transition-state theory on r2SCAN+rVV10 run on otherwise Cl-terminated Ge(001)-(2×1), reaction BCl3(g) → BCl2* + Cl* (dissociative adsorption) at the two atoms of one dimer (bare Ge and bare Ge), 2.56 nm² slab cell (remark: this method missed its lab check on barriers; a barrierless path may exist) finished: log10 of the gas-surface reaction rate in s⁻¹ per free site at a reactant gas pressure of 1 Torr and 300 °C = 4.5, log10 of the gas-surface reaction rate in s⁻¹ per free site at a reactant gas pressure of 1 Torr and 400 °C = 4.1, log10 of the gas-surface reaction rate in s⁻¹ per free site at a reactant gas pressure of 1 Torr and 500 °C = 3.8, log10(k/s⁻¹) from the adsorbed state at 300 °C = 10.9, log10(k/s⁻¹) from the adsorbed state at 400 °C = 11.0, log10(k/s⁻¹) from the adsorbed state at 500 °C = 11.1
r2SCAN molecular dynamics run on rearranged form of bare monoclinic HfO2(001), then modified (O replaced by 2 Cl: 5.7 per nm²), recoil ejection of HfCl4 from the surface, kick along the outward normal to the group HfCl4 as a whole with ligands that it shared with its neighbours, which has 1 Hf-O and 2 Cl-Hf bonds to the surface and whose Hf lies 1.98 Å below the highest atom, 1.06 nm² cell at 0 K, one trajectory after a recoil of 3.703 eV (remark: may be off, as the trajectory didn't conserve energy well) finished: HfCl4 restoring force (t = 497.03 fs) = 0.06 eV/Å, HfCl4 restoring force (t = 590.02 fs) = 0.04 eV/Å
ωB97M-V//ωB97X-D3(BJ) run on YCl3···Si2Cl6 precursor complex on the gas-phase silylation pathway to Y(SiCl3)Cl2 + SiCl4, S = 0 (remark: not checked against measurements) finished: H − H(separated reactants) at 298 K = -61.9 kJ mol⁻¹
RPBE//rev-vdW-DF2 run on surface reaction HCOOH(ads) + F(ads) → HCOO(ads) + HF(ads) on Rh(111) bearing 9.9 preadsorbed F per nm², simulation cell of 1.01 nm² in the surface plane (remark: only an estimate, as no saddle converged; the clean surface's value is doubtful; it binds differently on the clean surface) finished: change in apparent activation energy relative to the clean surface, both measured from the gas phase = 1.28 eV
HSE06-D3(BJ)//r2SCAN+rVV10 run on H-terminated Si0.5Ge0.5(100)-(2×1) with one H per dimer atom, etch step (*Ge)2(*SiH)Ge• + HCl(g) → (*Ge)2(*SiH)GeCl + H(g) (the dangling bond taking Cl from HCl), periodic slab with a lateral area of 1.22 nm² (remark: not checked against measurements; one random arrangement of the alloy) finished: E_ads = E(surface + reactant) − E(surface) − E(reactant) = -0.26 eV, reaction energy ΔE_r (free reactants → free products) = 0.72 eV, energy of the adsorbed products relative to the separated reactants = 0.73 eV, desorption energy of the gas-phase product = -0.01 eV
r2SCAN with HSE06 band edges run on PbZrO3 in Pbam, Ag on Zr's site (remark: less sure for a partly filled d or f shell; the carriers may be the host's own; a charge may not be stable; the host's gap is unsure) finished: ε(0/+) − E_v = 0.41 eV, donor ionization energy (0/+) = 3.44 eV
RPBE on r2SCAN geometries run on TiC in Fm-3m, interstitial In (remark: not checked against measurements; it pushes an atom of C off its site) finished: E_sol(In) vs. bulk In = 8.77 eV
r2SCAN on HSE06 geometries run on alpha-aluminum(III) oxide in R-3c, Zn-C pair (Zn_{Al}–C_{Al}), charge +1, spin 1/2, about C1 symmetry, nucleus: O with 2 Al at 1.83 to 1.91 Å and 1 Zn at 1.94 Å, with the most spin (remark: in a test radical the isotropic part was over 25% off the all-electron value) finished: isotropic ¹⁷O hyperfine constant A_iso = -87.6 MHz, A_dip(¹⁷O) (A∥ = A_iso + 2A_dip) = -106 MHz
r2SCAN+rVV10 run on hydroxylated α-cristobalite SiO2(101) (single silanols, 4.9 OH/nm²), band of the bend of OH bonded to Si (mixed with the Si-O stretch of OH bonded to Si; motion of the slab's own bonds; one mode per cell) at the reacting site before the step O-H* + GaMe3 → O-GaMe2* + CH4, lateral cell size 1.6 nm² finished: assigned motion's contribution to the vibrational band = 61 %
r2SCAN+rVV10 run on AlN(10-10), with one F on each top Al and one H on each top N, etch step *Al + *NH2 + HF(g) → *Al-F + NH3(g) (HF turning NH2 into NH3; once the site has reacted with 1 HF), 0.93 nm² cell (remark: not checked against measurements; a higher saddle may lie on the way; the saddle covers only a later part of the step; the saddle covers only part of the step) finished: energy barrier for the back reaction from the adsorbed product complex = 1.72 eV
r2SCAN molecular dynamics run on clean Al(110) surface after addition of 4.4 O/nm², recoil ejection of O from the surface, single recoil event of 10.63 eV, outermost O knocked outward at 0° to the surface normal, 2 O-Al bonds to the substrate, 0.90 nm² supercell at 0 K finished: ΔE_pot(t = 62.41 fs) = 8.81 eV, ΔE_pot(t = 79.08 fs) = 9.29 eV, ΔE_pot(t = 100.08 fs) = 9.58 eV
r2SCAN on HSE06 geometries run on indium monophosphide, vacancy-Si pair (V_{In}–Si_{In}), charge -1, spin 1/2, about C1 symmetry, nucleus: Si with 4 P at 2.24 to 2.33 Å, part of the defect, 4.98 Å from the atom with the most spin finished: net unpaired spin inside the atomic Voronoi polyhedron = 0.000 electrons
r2SCAN+rVV10 run on a free-standing (11-20) film of 12 cation layers cut from hexagonal (P-3m1) La2O3, indexed on a 3.9 × 3.9 × 6.1 Å cell, bare (remark: not checked against measurements; the k-mesh can miss a band edge) finished: depth of the bulk conduction band minimum below the mean vacuum level of the two faces = 0.14 eV
DFT (r2SCAN) run on indium gallium oxide (amorphous, 1 In per 5 Ga), O atom (bonded to 3 Ga; 3.64 Å from the defect) at interstitial H (charge -1; as a hydroxyl; nearest metals Ga at 2.2 Å, Ga at 2.3 Å, In at 2.7 Å, Ga at 3.3 Å and Ga at 3.6 Å) (remark: not checked against measurements; a learned potential made the glass; the structure isn't a minimum in HSE06; it may ionize in a larger cell; metals trap two of the electrons, and in HSE06 such forms are almost never as stable as charge +1; without the cell's charged background, about 0.2 eV higher per unit of positive charge; with the core hole its sign may differ) finished: initial-state contribution to the O 1s binding energy shift from the average over O atoms in the defect-free film = 0.77 eV, initial-state chemical shift of the O 1s XPS binding energy from the same atom's defect-free value = 0.00 eV
HSE06 on r2SCAN+rVV10 geometries run on HfSe2-supported HfSSe layer (S-Hf-Se upward) in AbC BaC registry, atomic planes listed from the bottom, A/B/C for anions, layers strained to share one in-plane unit cell (remark: not checked against measurements) finished: calculated bandgap = 1.16 eV
DFT (r2SCAN) run on elemental silicon, S-Au pair (S_{Si}–Au_{Si}), charge-state-specific ground-state geometry finished: Ω_rel at q = 0 = 2.8 Å³, min. slope of formation energy vs. (001) biaxial tensile strain across orientational variants of the defect, charge 0 = -67 meV/%, biaxial strain coefficient of the defect formation energy ((001) plane, tensile positive), highest value over all orientations, charge state 0 = 1 meV/%, lowest slope of formation energy vs. tensile strain among defect orientations, uniaxial stress along [110], charge 0 = -50 meV/%, rate of change of the formation energy with uniaxial-stress tensile strain along [110], q = 0, highest value over orientations = 30 meV/%